DFT results

Calculations on TaPd₂ (space group Immm) ((001) plane strained biaxially by +3.6%, remaining dimensions unchanged) with DFT-PBEsol (remark: without LO-TO splitting) yield an ω_max(Γ) of 190 cm-1.
With DFT-PBEsol, we obtain for MgLiVO₄ (space group Cmcm) (remark: without LO-TO splitting) an ω_max(Γ) of 905 cm-1.